Computed values

Within DFT-PBE, AgCuAl2 (P-3m1) is found to have a DOS near E_F (about ±0.2 eV) of 0.398 states/eV per atom and an average electron speed at the Fermi level of 9.951 10⁵ m/s. Within DFT-PBE, Ag2 Cu1 Sn1 (Pmn2₁) is found to have a DOS near E_F (about ±0.2 eV) of 0.274 states/eV per atom. Within DFT (r2SCAN), Nb2InC MAX phase (P63/mmc) (+0.75% biaxial strain in the (11-20) plane) is found to have a DOS near E_F (about ±0.2 eV) of 0.442 states/eV per atom, an E(ε) − E(0) of 1.784 meV/atom and a mean in-plane normal stress in the tension-positive convention of 2.524 GPa. Within DFT-PBE, C1 Hf1 Nb1 Si1 (R3m) is found to have a DOS near E_F (about ±0.2 eV) of 0.702 states/eV per atom and an average electron speed at the Fermi level of 3.421 10⁵ m/s. Fe1 S3 Sc1 (Pm3̄m) was studied in DFT (LDA), where its DOS near E_F (about ±0.2 eV) equals 0.994 states/eV per atom, its electron spin polarization in an energy window around E_F equals -68.28 % and its largest atomic spin magnetic moment equals 1.928 μB. Within LAK, S (Pbam) (at a pressure of 4.5 GPa) is found to have a DOS near E_F (about ±0.2 eV) of 0.377 states/eV per atom and an average electron speed at the Fermi level of 9.776 10⁵ m/s. Within DFT-PBEsol, Ge3 Sn1 (R3m) (+1% equibiaxial strain in (0001)) is found to have a DOS near E_F (about ±0.2 eV) of 0.074 states/eV per atom, an E(ε) − E(0) of 1.874 meV/atom and a mean in-plane normal stress in the tension-positive convention of 1.268 GPa. Within DFT (r2SCAN), NiAs-type MoN (P6₃/mmc) (+4.5% equibiaxial strain in (0001)) is found to have a DOS near E_F (about ±0.2 eV) of 0.499 states/eV per atom and an average electron speed at the Fermi level of 6.372 10⁵ m/s.